We ran SevenNet-0 (machine-learned potential) on In5P4As (space group Imm2, no. 44) and found that its bulk modulus is 55 GPa.

We ran DFT-PBEsol on epsilon-Sn2Au(001) surface (5.9 Å slab) and found that its surface energy is 0.48 J m-2.

When InBNP(11-20) surface (space group P3m1, no. 156) (10.1 Å slab) is calculated with HSE03, the ionization energy is 4.86 eV.

When a substitutional zirconium impurity at the titanium site in WTiCN (space group P3m1, no. 156) (with 11.1% zirconium) is calculated with DFT (r2SCAN) (remark: doubtful), the net spin magnetic moment per cell is 5.122 Bohr magnetons.

We ran DFT-PBEsol on Al2AsSb (space group P3m1, no. 156) and found that its G_H is 31.90 GPa, its Young's modulus (Voigt–Reuss–Hill average) is 81.44 GPa, its C11 is 107.0 GPa, its C12 is 41.29 GPa and its C13 is 31.04 GPa.

We ran DFT-PBEsol on TiCoCuAl (space group P4mm) and found that its volume is 12.7 Å³ per atom.

When Zn3Cd2S4Se (space group R3m, no. 160) is calculated with DFT (LDA), the harmonic mean of the directional hole effective masses is 0.269 m_e.

We ran DFT-PBEsol on a neutral N vacancy (next to 3 Hf and 2 Mo) in HfMoN2 (space group P-6m2) (32-atom cell, from the pure elements) and found that its energy of formation is 2.03 eV.